First-principles data

aluminium nitride, Zr(Al), charge 0, spin 1/2, about Cs symmetry, nucleus: Al with 4 N at 1.85 to 1.90 Å, 3.2 Å from the atom with the most spin, mean of 2 alike; HSE06 (remark: the isotropic part lacks core polarization); principal ²⁷Al hyperfine coupling of smallest magnitude 16.3 MHz; aluminum-27 A-tensor principal value ranked second by magnitude 16.9 MHz; largest-magnitude principal value of the ²⁷Al hyperfine tensor 20.5 MHz